Calculated properties

Formula & Symmetry & System & Theory & Remark & Formation energy E_f [eV] & measured \\
\hline
Hf6 Ni1 Sb2 & P-62m, #189 & neutral missing Hf atom (V(Hf)), Wyckoff position 3f at (0.4, 0, 0), in the Hf-rich limit & r²SCAN & - & 2.65 & - \\
Al1 Au1 La1 & Pnma, #62 & neutral missing Au atom (V(Au)), Au-rich & r²SCAN & ends as Al on Au's site beside a vacancy of Al & 2.11 & - \\
Au1 In1 La1 & P-62m, #189 & neutral missing Au atom (V(Au)), 2d position, fractional coordinates 1/3, 2/3, 0.5, gold-rich environment & r²SCAN & - & 1.98 & - \\
Pt3 Si1 & C2/m, #12 & neutral missing Si atom (V(Si)), Si-rich & r²SCAN & - & 2.56 & - \\
Bi2 O9 S2 & P-1, #2 & neutral missing O atom (V(O)), 2i site at (0.11, 0.89, 0.07), O-rich conditions & r²SCAN & - & 2.49 & - \\
4H-Ge & P63/mmc & neutral Ge vacancy, site 4e at 0 0 0.09, Ge-rich & r²SCAN & - & 2.29 & Ge (Fd-3m): vacancy formation energy 2.01 eV \\
Cl4 S1 Sm2 & C2/c, #15 & neutral missing S atom (V(S)), S-rich & r²SCAN & - & 4.60 & - \\
WCo7 & P-6m2 & neutral Co vacancy, site 3k at 0.83 0.17 0.5, Co-rich & r²SCAN & - & 1.80 & - \\
La2Mn2O3Se2 & I4/mmm & neutral O vacancy, site 2a at 0 0 0, O-rich & r²SCAN & - & 5.02 & - \\
Ga2 Ni1 Sc1 & Cmcm, #63 & neutral missing Ga atom (V(Ga)), Ga-rich & r²SCAN & - & 2.53 & - \\
orthorhombic zinc germanium nitride & - & neutral missing Zn atom (V(Zn)), Zn-rich & r²SCAN & - & 5.42 & - \\
Cu3 Ni1 & I4/mmm, #139 & neutral missing Ni atom (V(Ni)), Ni-rich & r²SCAN & - & 0.91 & - \\
MnFe6Ge6 & P6/mmm & neutral Mn vacancy, Mn-rich & r²SCAN & - & 0.61 & - \\
Al2 Ge4 Sr3 & C2/m, #12 & neutral missing Ge atom (V(Ge)), 4i site at (0.29, 0, 0.94), Ge-rich conditions & r²SCAN & - & 1.46 & - \\
Dy2O2S & P-3m1 & neutral O vacancy, O-rich & r²SCAN & - & 6.84 & - \\
titanium monoxide & P-62m, #189 & neutral missing O atom (V(O)), O-rich & r²SCAN+U & - & 6.06 & - \\
CuAu-ordered GaAs0.5P0.5 & - & neutral missing Ga atom (V(Ga)), Ga-rich & r²SCAN & - & 4.25 & - \\
Bi2 Ca2 O5 & P2_1/c, #14 & neutral missing Bi atom (V(Bi)), Bi-rich & r²SCAN & - & 4.07 & - \\
O8 Ta2 Zn3 & C2/c, #15 & neutral missing Ta atom (V(Ta)), Ta-rich & r²SCAN & - & 15.51 & - \\
Pd1 Sr1 & Cmcm, #63 & neutral missing Sr atom (V(Sr)), Sr-rich & r²SCAN & - & 3.16 & - \\
Ba2Mg12Al5 & R-3m & neutral Al vacancy, site 9d at 0.5 0 0.5, Al-rich & r²SCAN & - & 0.79 & - \\
TlSe-type In0.5Ga0.5Te & - & neutral missing In atom (V(In)), In-rich & r²SCAN+rVV10 & Another defect let the crystal relax to a form that is 18 meV per atom lower, so the crystal is unstable at 0 K, and these numbers are for the undistorted form & 0.25 & - \\
Al4 C6 Zr3 & R-3m, #166 & neutral missing Zr atom (V(Zr)), Zr-rich growth conditions, 6c site at fractional coordinates (0, 0, 0.39) & r²SCAN & - & 7.77 & - \\
Ag7AsS6 & P213 & neutral Ag vacancy, site 12b at 0.01 0.28 0.01, Ag-rich & r²SCAN & - & 0.90 & - \\